Computed values

ε-TiH₂; SevenNet-0 (machine-learned potential) (remark: doubtful: it relaxed to a cell whose proportions differ from the given one's by over 8%); formation energy: -0.5 eV/atom; vs measured: formation enthalpy = -144.3 kJ/mol, or -0.4985 eV/atom (298.15 K)
GaAl₂AsSb₂ (Cm); WC (remark: doubtful: it includes the strain energy of another functional's geometry); formation energy: -0.2 eV/atom